Formula & Case & Method & Remark & Height of the crossing point above the initial-state minimum in the configuration coordinate diagram, electron capture at q = 0 [eV] \\
\hline
baddeleyite-type hafnium dioxide & F_i, spin-polarized, total moment 1 μB at charge state 0 and 0 μB at charge state -1, not the lowest-energy structure but a metastable one at charge state 0 & DFT-HSE06 & such barriers missed their lab check, and real ones can be far lower & 1.12 \\